{"formula": "clean α-Al2O3(0001) slab", "case": "Zr atom (in C6H18N3Zr; bonded to 3 N, and to 3 O of the surface) of reacted ZrCp(NMe2)3 (split into C6H18N3Zr (on Al and O) and C5H5 (on Al)), areal coverage of 0.73 per square nanometer", "xc": "r²SCAN ΔSCF on r²SCAN+rVV10 geometries", "remark": "not checked against measurements; other products may be lower; less sure for a transition metal in a compound", "initial-state part of the Zr 3d5/2 shift (relative to Zr bonded to 3 N and 5 C in gaseous ZrCp(NMe2)3) [eV]": 1.93}
{"formula": "hydroxyl-covered monoclinic ZrO2(-111) with a bridging OH density of 4.5 × 10¹⁴ cm⁻²", "case": "surface Zr atom (bonded to 7 O and H, and to Si of the adsorbate; 1.2 Å below the adsorbate-free surface's top heavy atom) beside reacted SiH2I2 (split into SiH2 (on O and Zr), I (on Zr) and I (with no bond to the surface)), areal coverage of 0.75 per square nanometer", "xc": "r²SCAN ΔSCF on r²SCAN+rVV10 geometries", "remark": "its lab check passed, but had no case like this; other products may be lower; less sure for a transition metal in a compound", "initial-state part of the Zr 3d5/2 shift (relative to the substrate's own line) [eV]": 0.27}